Simulation summary

| Crystal | Symmetry | Theory | Remark | Result |
|---|---|---|---|---|
| Y2GeBr2 | R-3m | r2SCAN+D4 | or more | largest principal value of the conduction-band effective mass tensor 50 m₀ |
| CaSb2S4 | R-3m | r2SCAN+rVV10 | or more | largest principal value of the conduction-band effective mass tensor 50 m₀ |
| Mo3WSe2S6 | P-6m2 | r2SCAN+D4 | or more | largest principal value of the conduction-band effective mass tensor 50 m₀ |
| manganese selenophosphate (MnPSe3) | R-3 | r2SCAN+rVV10 | or more | largest principal value of the conduction-band effective mass tensor 50 m₀ |
| BaIn2Br4 | Pmn21 | r2SCAN+rVV10 | or more | largest principal value of the conduction-band effective mass tensor 50 m₀ |
| MoW3Se4S4 | P-6m2 | r2SCAN+D4 | or more | largest principal value of the conduction-band effective mass tensor 50 m₀ |
| Sc2Sr3O5I2 | Cmcm | r2SCAN meta-GGA | or more | largest principal value of the conduction-band effective mass tensor 50 m₀; highest hole effective mass in any crystal direction 50 m₀ |
| WZnO2Cl4 | Cm | r2SCAN+D4 | or more | largest principal value of the conduction-band effective mass tensor 50 m₀ |
| Mn2Sr2OSe2F2 | I4/mmm | r2SCAN meta-GGA | or more | largest principal value of the conduction-band effective mass tensor 50 m₀; highest hole effective mass in any crystal direction 50 m₀ |
| AuRbI3 | C2/m | r2SCAN+rVV10 | or more | largest principal value of the conduction-band effective mass tensor 50 m₀; maximum electron or hole effective mass over all directions 50 m₀ |
| ThZrN2I2 | Pmmn | r2SCAN+rVV10 | or more | largest principal value of the conduction-band effective mass tensor 50 m₀; highest hole effective mass in any crystal direction 50 m₀ |
| PbV2O6 | P-31m | r2SCAN meta-GGA | or more | largest principal value of the conduction-band effective mass tensor 50 m₀ |
| Sn2KI5 | I4/mcm | r2SCAN+rVV10 | or more | largest principal value of the conduction-band effective mass tensor 50 m₀ |
| Sn2InICl4 | I4/mcm | r2SCAN meta-GGA | or more | largest principal value of the conduction-band effective mass tensor 50 m₀ |
| BiBrCl2 | Immm | r2SCAN+D4 | or more | largest principal value of the conduction-band effective mass tensor 50 m₀ |
| CuHf2Se4Br | P-3m1 | a calculation of effective masses (r2SCAN on HSE06+D3's structure, without spin-orbit coupling) | or more | largest principal value of the conduction-band effective mass tensor 50 m₀ |